- ordered Hf$_{0.5}$Zr$_{0.5}$O$_{2}$ [Cmmm], erbium dopant on a zirconium site: DD-RSH-CAM (remark: a lower state may be missing; this method missed its lab check on levels) emission FWHM at 300 K for electron capture in charge state 0 0.76 eV
- indium phosphide, tungsten interstitial defect: DD-RSH-CAM (remark: a lower state may be missing; this method missed its lab check on levels) full width at half maximum of the emission band at 300 K for hole capture at charge +1 0.38 eV
- alpha-quartz silica, boron dopant on a silicon site: HSE (remark: a lower state may be missing; not checked against measurements) emission FWHM at 300 K for electron capture in charge state 0 0.98 eV
- ScAl7N8 [Cm], Zr on Sc's site, an ordered alloy: DD-RSH-CAM (remark: a lower state may be missing; this method missed its lab check on levels) full width at half maximum of the emission band at 300 K for hole capture at charge 0 0.61 eV
- α-silicon nitride [P31c], zirconium dopant on a silicon site, 6c Wyckoff site, 4 N neighbors, mean distance 1.74 Å: DD-RSH-CAM full width at half maximum of the emission band at 300 K for hole capture at charge -1 0.68 eV
- trigonal lithium niobate, fluorine dopant on an oxygen site: HSE (remark: this method missed its lab check on levels) full width at half maximum of the emission band at 300 K for hole capture at charge 0 0.70 eV
- wurtzite AlN [P63mc], interstitial C: DD-RSH-CAM (remark: a lower state may be missing; this method missed its lab check on levels) full width at half maximum of the emission band at 300 K for hole capture at charge 0 0.91 eV
- CuAu-I Ga$_{0.5}$Al$_{0.5}$As, iron dopant on a gallium site, alloy with an ordered atomic arrangement: DD-RSH-CAM (remark: this method missed its lab check on levels) emission FWHM at 300 K for electron capture in charge state 0 0.21 eV
- ordered In$_{0.125}$Al$_{0.875}$N [Cm], zinc dopant on an aluminum site, chemically ordered alloy, 4b site, 4 N neighbors, mean bond length 1.90 Å: HSE (remark: not checked against measurements) emission FWHM at 300 K for electron capture in charge state 0 0.46 eV
- 2H-tungsten diselenide [P6$_{3}$/mmc], ruthenium dopant on a tungsten site: HSE emission FWHM at 300 K for electron capture in charge state +1 0.24 eV
- zircon-type hafnium silicate, titanium dopant on a silicon site: HSE (remark: this method missed its lab check on levels) full width at half maximum of the emission band at 300 K for hole capture at charge -1 0.80 eV
- cubic Y2O3 [Ia-3], Ti on Y's site, on the 8a site with 6 O neighbours at a mean 2.28 Å: DD-RSH-CAM (remark: this method missed its lab check on levels) full width at half maximum of the emission band at 300 K for hole capture at charge 0 0.77 eV
- c-boron nitride, iron interstitial defect: HSE (remark: a lower state may be missing; this method missed its lab check on levels) emission FWHM at 300 K for electron capture in charge state +2 0.70 eV
- YAl3N4 [Cm], W on Al's site, an ordered alloy, on the 2a site with 4 N neighbours at a mean 1.96 Å: HSE emission FWHM at 300 K for electron capture in charge state +3 0.64 eV
- zinc-blende Ge$_{0.5}$Si$_{0.5}$ [F$\bar{4}$3m], iron interstitial defect: HSE (remark: a lower state may be missing; this method missed its lab check on levels) full width at half maximum of the emission band at 300 K for hole capture at charge 0 0.20 eV
- rutile TiO2 [P42/mnm], Cr on Ti's site: DD-RSH-CAM (remark: this method missed its lab check on levels) emission FWHM at 300 K for electron capture in charge state 0 0.72 eV
- rutile tin dioxide, nitrogen dopant on an oxygen site: HSE (remark: not checked against measurements) full width at half maximum of the emission band at 300 K for hole capture at charge -1 0.64 eV
- 3C-silicon carbide [F$\bar{4}$3m], indium dopant on a carbon site: DD-RSH-CAM (remark: this method missed its lab check on levels) full width at half maximum of the emission band at 300 K for hole capture at charge -1 0.38 eV
- zinc-blende boron phosphide, ruthenium interstitial defect: HSE (remark: a lower state may be missing; this method missed its lab check on levels) emission FWHM at 300 K for electron capture in charge state +1 0.30 eV
- cubic Sc2O3 [Ia-3], Cr on Sc's site, on the 8a site with 6 O neighbours at a mean 2.12 Å: DD-RSH-CAM (remark: this method missed its lab check on levels) full width at half maximum of the emission band at 300 K for hole capture at charge -1 0.84 eV
- zinc-blende cadmium sulphide [F$\bar{4}$3m], silver dopant on a cadmium site: HSE (remark: a lower state may be missing) emission FWHM at 300 K for electron capture in charge state 0 0.28 eV
- polar orthorhombic hafnia [Pca2$_{1}$], tungsten dopant on a hafnium site: DD-RSH-CAM emission FWHM at 300 K for electron capture in charge state +2 0.70 eV
- rhombohedral yttrium oxyfluoride, tantalum dopant on an yttrium site: DD-RSH-CAM full width at half maximum of the emission band at 300 K for hole capture at charge +1 0.85 eV
- germanium, manganese interstitial defect: HSE (remark: an unsure finite-size correction; a lower state may be missing; this method missed its lab check on levels) full width at half maximum of the emission band at 300 K for hole capture at charge +1 0.22 eV